DFT results

## reaction 5 MoO$_2$Cl$_2$(g) + 3 SiCl$_4$(g) + 21 H$_2$(g) -> Mo$_5$Si$_3$(s) + 22 HCl(g) + 10 H$_2$O(g), per formula unit of Mo$_5$Si$_3$
r2SCAN+rVV10//rev-vdW-DF2 results
remark: this method missed its lab check, putting depositions too far uphill
electronic reaction energy: 7.73 eV
reaction free energy with each gas at 1 bar (200 °C): 6.45 eV
reaction free energy with each gas at 1 bar (300 °C): 5.80 eV
reaction free energy with each gas at 1 bar (400 °C): 5.18 eV

## wurtzite AlN in P6$_3$mc, (Ca$_{\mathrm{Al}}$–Si$_{\mathrm{Al}}$) defect complex, charge +1, spin 1/2, about C1 symmetry, nucleus: Al with 4 N at 1.86 to 1.90 Å, 1.9 Å from the atom with the most spin, the higher in isotropic coupling's size of 2 such
HSE06 results
remark: the isotropic part lacks core polarization
isotropic ²⁷Al hyperfine coupling a: -28.4 MHz
axial ²⁷Al hyperfine coupling b (A∥ = a + 2b): 0.86 MHz

## bare Mo(110), band of the symmetric Si-C stretch of CH3 bonded to Mo and Si (one mode per cell) at the reacting site after the step SiMe3(NMe2) → SiMe3* + NMe2*, 1.1 nm² cell
rev-vdW-DF2 results
remark: not checked against measurements; the product may have lower forms
infrared intensity (per cell, field normal to the surface): 2.6 km/mol

## t-Hf$_{0.5}$Zr$_{0.5}$O$_2$:Sc (P42/nmc) with 12.5% Sc on the cation sublattice and 3.12% charge-compensating V_O on the O sublattice, +2% biaxial strain relative to the polar phase's (111) plane, lowest-energy orientation for this phase, one Hf$_{14}$Zr$_{14}$Sc$_4$O$_{62}$ SQS cell
HSE06 on r2SCAN+rVV10 geometries results
remark: not checked against measurements; the polar phase is strongly distorted; the tetragonal cell is distorted, and is tetragonal only on average
highest filled level relative to the polar Pca21 film's (aligned at the anions): -0.09 eV
lowest empty level relative to the polar Pca21 film's (aligned at the anions): 0.33 eV

## otherwise adsorbate-free GaSb(110) surface, reaction SiH3* → SiH2* + H* (decomposition of an adsorbed fragment; the group's H moves to a surface Ga atom that is two bonds from its site, and its Si atom bonds to a surface Sb atom that is bonded to its site) at two bonded surface atoms (Ga-SiH3 and Sb-H), 1.58 nm² supercell
r2SCAN+rVV10 results
H-Ga distance at the transition state (a bond that the reaction forms): 1.62 Å
Si-Sb distance at the transition state (a bond that the reaction forms): 2.94 Å
Si-H distance at the transition state (a bond that the reaction breaks): 2.25 Å
lower bound on the transition state's imaginary frequency: 410 cm-1

## baddeleyite (ZrO$_2$), (Ti$_{\mathrm{Zr}}$–O$_{\mathrm{i}}$) defect complex, charge -1, spin 1/2, about C1 symmetry, nucleus: O with 2 O at 2.04 to 2.34 Å and 3 Zr at 2.13 to 2.32 Å, part of the defect and with the most spin
HSE06 results
remark: this charge is never the stable one
principal ¹⁷O hyperfine value (smallest in size): 36.5 MHz
principal ¹⁷O hyperfine value (middle in size): 37.2 MHz
principal ¹⁷O hyperfine value (largest in size): -249 MHz
core-polarization part of the isotropic ¹⁷O hyperfine coupling: 83.6 MHz

## P interfacial diffusion along the coincidence boundary between Cu(111) and 3C-SiC(111) terminated by Si, 13:9 heterointerface supercell, azimuthal angle 13.9°, misfit strain of -1.4% and -1.4% accommodated in SiC
RPBE results
remark: the same calculation in r2SCAN missed its lab check; an idealized interface
activation energy including any defect formation (along [-101]): 1.94 eV
activation energy including any defect formation (along [1-21]): 1.94 eV

## bare monoclinic HfO2(001), C atom (in C5H7O2; bonded to 3 H and C; one of 2 alike) of reacted acetylacetone (enol) (split into C5H7O2 (on Hf) and H (on O)), coverage 0.95 per nm²
HSE06 ΔSCF on r2SCAN+rVV10 geometries results
remark: not checked against measurements; the surface is metastable, as it has a lower form; other products may be lower
core-level C 1s binding-energy shift (relative to C bonded to 3 H and C in gaseous Hacac, a mean over 2 such atoms): -0.08 eV

## surface step RhCl(PF₃)₂* + Al* → Rh(PF₃)₂* + AlCl* on the (100) face of rhodium
harmonic transition-state theory on r2SCAN+rVV10//rev-vdW-DF2 results
remark: the same calculation in rev-vdW-DF2 missed its lab check on barriers; a bond is so stretched that an adsorbate may be little more than its pieces; the barrier may be far too high, as the path may not begin at the reactant's lowest pose
log10 of the forward rate constant in s⁻¹ (200 °C, per site at unit coverages): 5.6
log10 of the forward rate constant in s⁻¹ (300 °C, per site at unit coverages): 6.8
log10 of the forward rate constant in s⁻¹ (400 °C, per site at unit coverages): 7.6

## 4H-SiC, Ta$_{\mathrm{i}}$ defect, 4H polytype, charge +2, spin 1/2, about Cs symmetry, nucleus: C with 4 Si at 1.86 to 2.06 Å and 1 Ta at 2.19 Å, 2.19 Å from the atom with the most spin, mean of 2 alike
HSE06 results
principal ¹³C hyperfine value (smallest in size): -4.48 MHz
principal ¹³C hyperfine value (middle in size): -5.04 MHz
principal ¹³C hyperfine value (largest in size): 11.1 MHz
core-polarization part of the isotropic ¹³C hyperfine coupling: -5.80 MHz

## rearranged configuration of the OH-covered amorphous Al$_2$O$_3$ surface after exchange of 0.9 OH groups per nm² for Br, 1.11 nm² supercell
RPBE//r2SCAN+rVV10 results
remark: a rebuilt layer, which a real surface needn't reach; one patch of a glass that a learned potential made
shift of the vacuum level from the unmodified surface (against the potential deep in the slab): 0.70 eV

## the aqueous cleavage of the Ge-O bond of Ge(OH)3-OSiH3 (a cluster model of SiGe's oxide) by acid hydrolysis with H3O⁺, 6 further explicit waters, etchant at 1 mol/L, associative path
ωB97M-V/C-PCM//B3LYP-D4 results
remark: this method missed its lab check; probably too high, as the hydronium must stay beside the bond
Gibbs energy barrier at 25 °C (largest rise from the reactants or any minimum reached first): 49.3 kJ/mol
log10 of the Eyring rate per bond in s⁻¹ (25 °C, 1 mol/L of etchant): 4.2

## amorphous ternary oxide containing indium and gallium in a mole ratio of 1 to 1, In atom (bonded to 6 O; 3.38 Å from the defect) at an O vacancy holding two H (charge 0; as two H on metals; the missing O was bonded to 3 In and 1 Ga; nearest metals In at 1.9 Å, In at 2.1 Å, Ga at 2.4 Å, In at 2.5 Å and In at 3.9 Å)
r²SCAN results
remark: not checked against measurements; a learned potential made the glass; with the core hole its sign may differ
initial-state In 1s binding-energy shift (relative to its element's mean in the defect-free film): -0.28 eV
initial-state In 1s binding-energy shift (relative to the same atom without the defect): 0.25 eV

## Ni$_3$Si in Pm-3m, ordered fcc (L1_2), tensile axis ∥ [100], σ$_{ij}$ = 0 except for the axial component
r²SCAN results
remark: run without spin, though a magnetic state lies lower at the highest stress; past the first instability in r2SCAN
lowest phonon frequency (over a small supercell's wavevectors without the translations, negative if imaginary, at 5% tensile strain): -0.43 THz
lowest phonon frequency (over a small supercell's wavevectors without the translations, negative if imaginary, at 7.5% tensile strain): -1.50 THz
lowest phonon frequency (over a small supercell's wavevectors without the translations, negative if imaginary, at 10% tensile strain): -2.10 THz
lowest phonon frequency (over a small supercell's wavevectors without the translations, negative if imaginary, at 15% tensile strain): -3.57 THz
lowest phonon frequency (over a small supercell's wavevectors without the translations, negative if imaginary, at 25% tensile strain): -5.50 THz

## gaseous SeCl(OtBu), name: (tert-butoxo)chloroselenium
ωB97M-V without VV10//ωB97X-D3(BJ) results
dipole moment: 2.50 D

## reaction Ru(CH2CHCHCH2)(PhEt)* + O* → Ru(CH2CHCHCH2)* + cyclo[C(CH2CH3)CH(O)CHCHCHCH]* on Ru(10-15) precovered with 5.9 O per nm², 1.69 nm² cell, PhEt: ethylbenzene
harmonic transition-state theory on rev-vdW-DF2 results
remark: this method missed its lab check on clean surfaces' barriers; the layer rearranges into a higher form than its reference, and a lower one may exist; the search may have missed a lower arrangement of the layer; only an estimate, as no saddle converged; may be too fast, as any rise to the separated fragments isn't counted
log10 of the forward rate constant in s⁻¹ (200 °C, per site at unit coverages): -2.7
log10 of the forward rate constant in s⁻¹ (300 °C, per site at unit coverages): 0.1
log10 of the forward rate constant in s⁻¹ (400 °C, per site at unit coverages): 2.0